Calculated properties

Formula, Symmetry, System, Theory, Result
Ti6IrGe2, P-62m, -, r2SCAN, EFG Vzz (Ir) 47.9 ×10²¹ V/m²; quadrupole asymmetry parameter for iridium 0.00; magnitude of e²qQ/h at the Ir site 945 MHz; highest zero-field quadrupole resonance frequency of the Ir nuclei 472 MHz
tetragonal BaZrP, "P4/nmm, tetragonal", -, r2SCAN+rVV10, net magnetization 0.00 μB per atom
CaMg2Pt2, I4/mmm, -, r2SCAN, EFG Vzz (Pt) -17.6 ×10²¹ V/m²; quadrupole asymmetry parameter for platinum 0.00
CaY3Ti4O12, P1, -, r2SCAN+U, absolute difference between majority- and minority-spin VBM energies 3.10 eV; E_CBM(opposite spin) − E_CBM 0.07 eV
La2Ni3IrP4, P-4m2, -, r2SCAN, EFG Vzz (Ir) -13.1 ×10²¹ V/m²; quadrupole asymmetry parameter for iridium 0.00
orthorhombic Sr₂Ni₂Ir, "Immm, orthorhombic", Ir-193 Mossbauer data, r2SCAN, iridium quadrupole splitting Δ -1.47 mm/s; EFG Vzz (Ir) -9.11 ×10²¹ V/m²; quadrupole asymmetry parameter for iridium 0.53
monoclinic Na₂InCrO₄, "P2/m, monoclinic", -, r2SCAN + SOC, local orbital moment on Cr with [0.62 0 1] as the spin quantisation axis -0.025 μB
tetragonal MnPd₄Au₄, "I4/mmm, tetragonal", -, r2SCAN + SOC, orbital contribution to the Mn magnetic moment with spins oriented along the c axis 0.013 μB; orbital magnetic moment of manganese with spins along the a axis 0.017 μB